PET-OMAD-S (machine-learned potential) run on Sn2Ge3Si7 (P3m1), Bi substituting for Sn (next to 4 Si), 1 in 6 finished: energy of substitution = 0.91 eV
PBEsol+D3 run on TlGaSeTe (R3m), Bi substituting for Te, 1 in 7 (remark: doubtful: it includes the strain energy of another functional's geometry) finished: energy of substitution = 0.82 eV